DFT results

1. a-In-Ga-O (cation ratio In:Ga = 2:1), Ga atom (bonded to 4 O; 3.24 Å from the defect) at interstitial H (charge +1; as a hydroxyl; nearest metals In at 2.3 Å, In at 2.6 Å, In at 2.7 Å, In at 2.7 Å and Ga at 3.0 Å): r2SCAN (remark: not checked against measurements; a learned potential made the glass; without the cell's charged background, about 0.2 eV higher per unit of positive charge; with the core hole its sign may differ) initial-state Ga 1s binding-energy shift (relative to its element's mean in the defect-free film) 0.29 eV, initial-state Ga 1s binding-energy shift (relative to the same atom without the defect) -0.09 eV